Q: What does DFT (LDA) give for Ca4Ag2AuBi (space group R-3m)?
A: The density of electronic states g(E) within roughly 0.4 eV on either side of the Fermi level is 0.523 states/eV per atom.

Q: What does DFT (PBEsol) give for Lu4SO7 (space group No. 8)?
A: The Hill shear modulus is 51.33 GPa, the polycrystalline Young's modulus (Hill) is 136.7 GPa, the maximum zone-centre phonon frequency ω_max of the modelled cell is 838.5 cm-1, the excess enthalpy over a mechanical mixture of C2/m LuO2 and C2/m LuS2 is 195.5 meV atom⁻¹, the Poisson's ratio νH in the Hill approximation is 0.331 and the polycrystalline longitudinal sound velocity is 4.779 km/s.

Task: estimate the WC result for the (100) facet of NaLi2CrO4 (space group No. 121) (5.0 Å thick film).
Answer: ionization potential (IP) 3.67 eV

Q: What does DFT (r2SCAN) give for As substituting for Sn in YNiSn (space group P31m) (1 in 9)?
A: The unit cell dimension a is 7.220 Å, the c lattice constant is 3.911 Å, the average distance from the impurity site to the 4 nearest atoms is 2.648 Å and the relative change in volume per atom is -1.162 %.

Q: What does r2SCAN+D3(BJ) give for sulfur-site bismuth (Bi(S)) (site 2 of 2) in 4H-SnS2 (space group No. 186) (1 of 16 replaced)?
A: The unit cell dimension a is 3.672 Å, the c lattice constant is 12.22 Å, the average distance from the impurity site to the 3 nearest atoms is 2.977 Å and the relative change in volume per atom is 3.230 %.

Q: What does mBEEF give for Sn2Si6C2Ge5P (space group No. 8) (middle pair) (remark: doubtful: it includes the strain energy of another functional's geometry)?
A: The E_int of the pair (< 0 for attraction) is 0.057 eV.

Task: estimate the hybrid DFT (HSE06) result for InTeS (space group No. 63) (remark: doubtful: it includes the strain energy of another functional's geometry).
Answer: ΔEf -0.38 eV/atom

Q: What does hybrid DFT (HSE06) give for SrO2 (space group No. 139)?
A: The computed Eg is 4.59 eV.